With r2SCAN+rVV10 with PBEsol's Born charges and ε∞, we obtain for rock-salt MgO with 4 Be for Mg in 16 formula units (one quasi-random cell, (111) film at 0% biaxial strain, space group P1, pseudocubic axes a ≤ b ≤ c, single domain at 0 K and fixed strain) (remark: this method missed its lab check; for one orientation of the dopants; r2SCAN+rVV10 misses the rise in permittivity seen in real (Be,Mg)O films) a mean static permittivity of 9.60, a static permittivity normal to the film of 9.06, a static permittivity along a of 9.22, a static permittivity along b of 9.63 and a static permittivity along c of 9.95.
Calculations on 6.25% Si-substituted polar orthorhombic HfO<sub>2</sub> (Pca21) with layer-by-layer dopant filling of adjacent cation planes normal to b (supercell of Hf<sub>30</sub>Si<sub>2</sub>O<sub>64</sub>, σ<sub>ij</sub> = 0 for all components) with r2SCAN+rVV10 (remark: linear only in small fields) yield a mean static permittivity (at fixed strain) of 24.4, a static permittivity along the long axis a (at fixed strain) of 19.8, a static permittivity along b (at fixed strain) of 25.3 and a static permittivity along the polar axis c (at fixed strain) of 28.1.
Calculations on the monoclinic P21/c phase of Hf<sub>0.5</sub>Zr<sub>0.5</sub>O<sub>2</sub> with 3.12 cat.% Ge and an uncompensated O-vacancy site fraction of 3.12% (relaxed lattice parameters and positions (zero stress), one Zr<sub>16</sub>Hf<sub>15</sub>GeO<sub>62</sub> SQS, no configurational averaging) with PBEsol (remark: not checked against measurements) yield a mean static permittivity (at fixed strain) of 19.6, a mean optical permittivity of 5.31, a lowest principal static permittivity (at fixed strain) of 16.1, a middle principal static permittivity (at fixed strain) of 20.1 and a highest principal static permittivity (at fixed strain) of 22.6.
Calculations on tetragonal (P42/nmc) HfO<sub>2</sub> co-doped with 6.25 at.% Al and 6.25 at.% Nb (cation basis) (on a (001) polar-phase template at -2% epitaxial strain, in its own energetically favored orientation, one Hf<sub>28</sub>Al<sub>2</sub>Nb<sub>2</sub>O<sub>64</sub> quasirandom configuration) with r2SCAN+rVV10 (remark: this method missed its lab check; the tetragonal cell is distorted, and is tetragonal only on average) yield a mean static permittivity (at fixed strain) of 28.1, a static permittivity normal to the film (at fixed strain, with its fourfold axis along the film's normal) of 17.4, a lowest principal static permittivity (at fixed strain) of 17.3, a middle principal static permittivity (at fixed strain) of 28.4 and a highest principal static permittivity (at fixed strain) of 38.6.
With r2SCAN, we obtain for Pca2₁ HfO<sub>2</sub> with 6.25% Ce on the cation sites ((111) epitaxial film, +1% biaxial strain, alloy modeled by one Hf<sub>30</sub>Ce<sub>2</sub>O<sub>64</sub> SQS) (remark: not checked against measurements) a mean static permittivity (at fixed strain) of 24.0, a static permittivity normal to the film (at fixed strain) of 23.2, a mean optical permittivity of 4.85, a static permittivity along the long axis a (at fixed strain) of 20.8, a static permittivity along b (at fixed strain) of 26.2 and a static permittivity along the polar axis c (at fixed strain) of 24.9.
Calculations on tetragonal (P42/nmc) Hf<sub>0.5</sub>Zr<sub>0.5</sub>O<sub>2</sub> co-doped with 6.25 at.% Sc and 3.12 at.% W (cation basis) (relaxed lattice parameters and positions (zero stress), one Zr<sub>15</sub>Hf<sub>14</sub>Sc<sub>2</sub>WO<sub>64</sub> SQS, no configurational averaging) with r2SCAN (remark: the same calculation in r2SCAN+rVV10 missed its lab check) yield a mean static permittivity (at fixed strain) of 68.5, a lowest principal static permittivity (at fixed strain) of 18.8, a middle principal static permittivity (at fixed strain) of 73.6 and a highest principal static permittivity (at fixed strain) of 113.0.
With r2SCAN, we obtain for monoclinic (P21/c) Hf0.5Zr0.5O2 with Nd on 12.5% of the cation sites and compensating vacancies on 3.12% of the O sites (stress-free, one quasi-random Hf14Zr14Nd4O62 cell) a mean static permittivity (at fixed strain) of 19.4, a lowest principal static permittivity (at fixed strain) of 16.6, a middle principal static permittivity (at fixed strain) of 20.0 and a highest principal static permittivity (at fixed strain) of 21.6.
Calculations on perovskite-phase SrTiO<sub>3</sub> with Ba occupying 2 of the Sr sites in 8 formula units (one quasi-random cell, stress-free, space group Cm, pseudocubic axes a ≤ b ≤ c, single domain at 0 K and fixed strain) with PBEsol (remark: the same calculation in r2SCAN+rVV10 missed its lab check; the cell is polar, so this may be a frozen ferroelectric's response; omits the quantum motion that keeps real SrTiO3 non-polar) yield a mean static permittivity of 237, a static permittivity along a of 424, a static permittivity along b of 143 and a static permittivity along c of 143.
Calculations on Si-Ti co-doped m-ZrO<sub>2</sub> (P21/c), 6.25 cat% Si and 6.25 cat% Ti (relaxed lattice parameters and positions (zero stress), one Zr<sub>28</sub>Si<sub>2</sub>Ti<sub>2</sub>O<sub>64</sub> SQS, no configurational averaging) with r2SCAN+rVV10 (remark: the monoclinic phase is strongly distorted) yield a mean static permittivity (at fixed strain) of 20.7, a lowest principal static permittivity (at fixed strain) of 17.2, a middle principal static permittivity (at fixed strain) of 21.5 and a highest principal static permittivity (at fixed strain) of 23.5.
Calculations on the tetragonal (P42/nmc) phase of Hf<sub>0.5</sub>Zr<sub>0.5</sub>O<sub>2</sub> doped with Ca on 3.12% of cation sites, with 1.56% of the O sites vacant for charge compensation (on a (001) polar-phase template at -1% epitaxial strain, in its own energetically favored orientation, one Zr<sub>16</sub>Hf<sub>15</sub>CaO<sub>63</sub> quasirandom configuration) with LDA (remark: the same calculation in r2SCAN+rVV10 missed its lab check) yield a mean static permittivity (at fixed strain) of 41.5, a static permittivity normal to the film (at fixed strain, with its fourfold axis in the film's plane) of 53.8, a lowest principal static permittivity (at fixed strain) of 20.3, a middle principal static permittivity (at fixed strain) of 49.8 and a highest principal static permittivity (at fixed strain) of 54.4.
With HSE06, we obtain for undoped tetragonal HfO<sub>2</sub> (P42/nmc) with charge-uncompensated vacancies on 6.25% of O sites (supercell of Hf<sub>32</sub>O<sub>60</sub>, σ<sub>ij</sub> = 0 for all components) (remark: the same calculation in r2SCAN+rVV10 missed its lab check; the tetragonal cell is distorted, and is tetragonal only on average) a mean static permittivity (at fixed strain) of 41.8, a lowest principal static permittivity (at fixed strain) of 19.0, a middle principal static permittivity (at fixed strain) of 45.4 and a highest principal static permittivity (at fixed strain) of 60.9.
With LDA, we obtain for N-doped monoclinic ZrO<sub>2</sub> (P21/c) with N on 3.12% of anion sites and charge-compensating vacancies on 1.56% of O sites (supercell of Zr<sub>32</sub>O<sub>61</sub>N<sub>2</sub>, σ<sub>ij</sub> = 0 for all components) a mean static permittivity (at fixed strain) of 19.5, a lowest principal static permittivity (at fixed strain) of 16.4, a middle principal static permittivity (at fixed strain) of 20.4 and a highest principal static permittivity (at fixed strain) of 21.6.
Calculations on rutile TiO2 with 2 Al for Ti and 1 O vacancy in 16 formula units (lowest arrangement found, (001) film at +1% biaxial strain, space group Fmm2, the ideal rutile cell's axes a ≤ b, single domain at 0 K and fixed strain) with LDA (remark: the same calculation in r2SCAN+rVV10 missed its lab check; the rutile cell can't hold a distortion that may lower it; a very soft mode makes the permittivity uncertain normal to the film; functionals disagree over twofold along one direction; functionals disagree on whether it's polar; the cell is polar, so this may be a frozen ferroelectric's response; undoped rutile TiO2 comes out much too soft) yield a mean static permittivity of 498, a static permittivity normal to the film of 1260, a static permittivity along a of 115, a static permittivity along b of 115 and a static permittivity along c of 1260.
With PBEsol, we obtain for Pca21-phase Hf<sub>0.5</sub>Zr<sub>0.5</sub>O<sub>2</sub> doped with 3.12% Y and 3.12% Gd (cation-site basis) and containing 1.56% compensating O vacancies (O-site basis) (relaxed lattice parameters and positions (zero stress), one Hf<sub>15</sub>Zr<sub>15</sub>YGdO<sub>63</sub> SQS, no configurational averaging) a mean static permittivity (at fixed strain) of 24.3, a static permittivity along the long axis a (at fixed strain) of 21.2, a static permittivity along b (at fixed strain) of 26.0 and a static permittivity along the polar axis c (at fixed strain) of 25.7.
With HSE06, we obtain for Hf<sub>0.5</sub>Zr<sub>0.5</sub>O<sub>2</sub> with the monoclinic P21/c structure and 9.38% cationic substitution by Ce (relaxed lattice parameters and positions (zero stress), one Zr<sub>15</sub>Hf<sub>14</sub>Ce<sub>3</sub>O<sub>64</sub> SQS, no configurational averaging) a mean static permittivity (at fixed strain) of 19.4, a lowest principal static permittivity (at fixed strain) of 16.7, a middle principal static permittivity (at fixed strain) of 19.8 and a highest principal static permittivity (at fixed strain) of 21.7.
Calculations on tetragonal (P42/nmc) ZrO<sub>2</sub> co-doped with 6.25 at.% Gd and 6.25 at.% Nb (cation basis) (relaxed lattice parameters and positions (zero stress), one Zr<sub>28</sub>Gd<sub>2</sub>Nb<sub>2</sub>O<sub>64</sub> SQS, no configurational averaging) with r2SCAN (remark: the same calculation in r2SCAN+rVV10 missed its lab check) yield a mean static permittivity (at fixed strain) of 48.5, a lowest principal static permittivity (at fixed strain) of 20.1, a middle principal static permittivity (at fixed strain) of 59.5 and a highest principal static permittivity (at fixed strain) of 65.9.
With PBEsol, we obtain for Hf<sub>0.5</sub>Zr<sub>0.5</sub>O<sub>2</sub> with the monoclinic P21/c structure and 6.25% cationic substitution by Ti (on a (111) polar-phase template at +3% epitaxial strain, in its own energetically favored orientation, one Hf<sub>15</sub>Zr<sub>15</sub>Ti<sub>2</sub>O<sub>64</sub> quasirandom configuration) (remark: not checked against measurements) a mean static permittivity (at fixed strain) of 22.5, a static permittivity normal to the film (at fixed strain, with its long axis at about 55° to the film's normal, its twofold axis at about 55° to the film's normal and the normal within its obtuse angle) of 22.7, a mean optical permittivity of 5.41, a lowest principal static permittivity (at fixed strain) of 17.4, a middle principal static permittivity (at fixed strain) of 23.8 and a highest principal static permittivity (at fixed strain) of 26.2.
Calculations on tetragonal (P42/nmc) ZrO<sub>2</sub> co-doped with 3.12 at.% Ba and 6.25 at.% Ta (cation basis) (relaxed lattice parameters and positions (zero stress), one Zr<sub>29</sub>Ta<sub>2</sub>BaO<sub>64</sub> SQS, no configurational averaging) with r2SCAN (remark: the same calculation in r2SCAN+rVV10 missed its lab check; the tetragonal cell is distorted, and is tetragonal only on average) yield a mean static permittivity (at fixed strain) of 52.0, a lowest principal static permittivity (at fixed strain) of 19.6, a middle principal static permittivity (at fixed strain) of 64.2 and a highest principal static permittivity (at fixed strain) of 72.1.
Calculations on monoclinic ZrO<sub>2</sub>, space group P21/c, doped with gallium (6.25% of cation sites) and containing 1.56% compensating oxygen vacancies (relaxed lattice parameters and positions (zero stress), one Zr<sub>30</sub>Ga<sub>2</sub>O<sub>63</sub> SQS, no configurational averaging) with HSE06 yield a mean static permittivity (at fixed strain) of 18.9, a lowest principal static permittivity (at fixed strain) of 16.2, a middle principal static permittivity (at fixed strain) of 19.5 and a highest principal static permittivity (at fixed strain) of 21.1.
With LDA, we obtain for perovskite CaZrO3 ((110) film at 0% biaxial strain, space group P-1, pseudocubic axes a ≤ b, single domain at 0 K and fixed strain) (remark: not checked against measurements) a mean static permittivity of 39.8, a static permittivity normal to the film of 47.6, a static permittivity along a of 62.0, a static permittivity along b of 28.6 and a static permittivity along c of 28.7.
With r2SCAN+rVV10, we obtain for Pca21-phase Hf<sub>0.5</sub>Zr<sub>0.5</sub>O<sub>2</sub> doped with 6.25% Gd and 3.12% Ce (cation-site basis) and containing 1.56% compensating O vacancies (O-site basis) (relaxed lattice parameters and positions (zero stress), one Zr<sub>15</sub>Hf<sub>14</sub>Gd<sub>2</sub>CeO<sub>63</sub> SQS, no configurational averaging) a mean static permittivity (at fixed strain) of 23.9, a static permittivity along the long axis a (at fixed strain) of 20.7, a static permittivity along b (at fixed strain) of 25.0 and a static permittivity along the polar axis c (at fixed strain) of 25.9.
With PBEsol, we obtain for aluminum-doped HfO<sub>2</sub> in the polar Pca2_1 phase, Al on 12.5% of cation sites with compensating V_O on 3.12% of O sites ((001) epitaxial film, 0% biaxial strain, alloy modeled by one Hf<sub>28</sub>Al<sub>4</sub>O<sub>62</sub> SQS) (remark: not checked against measurements; a more distorted form of the stress-free polar phase is lower) a mean static permittivity (at fixed strain) of 24.7, a static permittivity normal to the film (at fixed strain) of 28.8, a mean optical permittivity of 4.88, a static permittivity along the long axis a (at fixed strain) of 19.8, a static permittivity along b (at fixed strain) of 25.5 and a static permittivity along the polar axis c (at fixed strain) of 28.8.
Calculations on tetragonal (P42/nmc) ZrO2 with Gd on 12.5% of the cation sites and compensating vacancies on 3.12% of the O sites (clamped to the polar phase's (111) plane at 0% biaxial strain, in its own lowest orientation, one quasi-random Zr28Gd4O62 cell) with r2SCAN (remark: the same calculation in r2SCAN+rVV10 missed its lab check; the tetragonal cell is distorted, and is tetragonal only on average) yield a mean static permittivity (at fixed strain) of 34.0, a static permittivity normal to the film (at fixed strain, with its fourfold axis at about 55° to the film's normal) of 30.5, a lowest principal static permittivity (at fixed strain) of 30.0, a middle principal static permittivity (at fixed strain) of 33.6 and a highest principal static permittivity (at fixed strain) of 38.4.
Calculations on monoclinic (P21/c) HfO2 with Zr on 75% of the cation sites, with the dopants filling adjacent cation planes in turn, normal to the polar phase's c axis (stress-free, Zr24Hf8O64 cell) with r2SCAN+rVV10 yield a mean static permittivity (at fixed strain) of 19.1, a lowest principal static permittivity (at fixed strain) of 15.6, a middle principal static permittivity (at fixed strain) of 20.0 and a highest principal static permittivity (at fixed strain) of 21.8.
Calculations on a (001) superlattice of rutile TiO2 and GeO2 (1 and 1 cation planes in turn, stress-free, space group Cmmm, the ideal rutile cell's axes a ≤ b, single domain at 0 K and fixed strain) with LDA (remark: the same calculation in r2SCAN+rVV10 missed its lab check; undoped rutile TiO2 comes out much too soft) yield a mean static permittivity of 56.5, a static permittivity normal to the layers of 113, a static permittivity along a of 28.4, a static permittivity along b of 28.4 and a static permittivity along c of 113.
With r2SCAN, we obtain for monoclinic Hf<sub>0.5</sub>Zr<sub>0.5</sub>O<sub>2</sub>, space group P21/c, doped with magnesium (6.25% of cation sites) and containing 3.12% compensating oxygen vacancies (relaxed lattice parameters and positions (zero stress), one Hf<sub>15</sub>Zr<sub>15</sub>Mg<sub>2</sub>O<sub>62</sub> SQS, no configurational averaging) a mean static permittivity (at fixed strain) of 18.0, a lowest principal static permittivity (at fixed strain) of 15.6, a middle principal static permittivity (at fixed strain) of 18.8 and a highest principal static permittivity (at fixed strain) of 19.7.
With PBEsol, we obtain for tetragonal (P42/nmc) HfO2 with Sc on 12.5% of the cation sites and Ta on 12.5% of the cation sites (stress-free, one quasi-random Hf24Sc4Ta4O64 cell) (remark: the same calculation in r2SCAN+rVV10 missed its lab check; the tetragonal cell is distorted, and is tetragonal only on average) a mean static permittivity (at fixed strain) of 37.1, a lowest principal static permittivity (at fixed strain) of 19.4, a middle principal static permittivity (at fixed strain) of 38.6 and a highest principal static permittivity (at fixed strain) of 53.3.
Calculations on the tetragonal (P42/nmc) phase of ZrO<sub>2</sub> doped with Y on 6.25% of cation sites, with 1.56% of the O sites vacant for charge compensation (on a (111) polar-phase template at +2% epitaxial strain, in its own energetically favored orientation, one Zr<sub>30</sub>Y<sub>2</sub>O<sub>63</sub> quasirandom configuration) with LDA (remark: the same calculation in r2SCAN+rVV10 missed its lab check; functionals disagree widely) yield a mean static permittivity (at fixed strain) of 43.5, a static permittivity normal to the film (at fixed strain, with its fourfold axis at about 55° to the film's normal) of 27.0, a lowest principal static permittivity (at fixed strain) of 21.3, a middle principal static permittivity (at fixed strain) of 34.4 and a highest principal static permittivity (at fixed strain) of 74.8.
With r2SCAN+rVV10 with PBEsol's Born charges and ε∞, we obtain for Sn-alloyed anatase TiO<sub>2</sub> with 7 Sn on the Ti sublattice per 8 formula units (single SQS, relaxed to zero stress, space group P-42m, ideal anatase axes with a ≤ b, single domain at 0 K and constant strain) (remark: this method missed its lab check) a mean static permittivity of 11.2, a static permittivity along a of 12.0, a static permittivity along b of 12.0 and a static permittivity along c of 9.49.
With r2SCAN+rVV10 with PBEsol's Born charges and ε∞, we obtain for anatase TiO<sub>2</sub>:Sr,H (1 Sr replacing Ti, 2 interstitial H, 8-formula-unit cell) (space group P2, lowest-energy configuration sampled, fully relaxed at zero pressure, a ≤ b in the parent anatase frame, single domain, strain held fixed, 0 K) (remark: this method missed its lab check) a mean static permittivity of 31.3, a static permittivity along a of 35.1, a static permittivity along b of 35.1 and a static permittivity along c of 23.8.
With LDA, we obtain for a perovskite superlattice with SrTiO<sub>3</sub> and LaAlO<sub>3</sub> layered parallel to the (111) plane (cation planes per layer: 1/1, cell: stress-free, space group: I-4, axes: pseudocubic a ≤ b ≤ c, T: 0 K, single domain, constant strain) (remark: the same calculation in r2SCAN+rVV10 missed its lab check; a very soft mode makes the permittivity uncertain normal to the layers; omits the quantum motion that keeps real SrTiO3 non-polar) a mean static permittivity of 39.6, a static permittivity normal to the layers of 39.6, a static permittivity along a of 44.5, a static permittivity along b of 44.5 and a static permittivity along c of 29.7.
With r2SCAN, we obtain for monoclinic Hf<sub>0.5</sub>Zr<sub>0.5</sub>O<sub>2</sub>, space group P21/c, doped with strontium (3.12% of cation sites) and containing 1.56% compensating oxygen vacancies (relaxed lattice parameters and positions (zero stress), one Zr<sub>16</sub>Hf<sub>15</sub>SrO<sub>63</sub> SQS, no configurational averaging) a mean static permittivity (at fixed strain) of 19.1, a lowest principal static permittivity (at fixed strain) of 15.9, a middle principal static permittivity (at fixed strain) of 20.0 and a highest principal static permittivity (at fixed strain) of 21.3.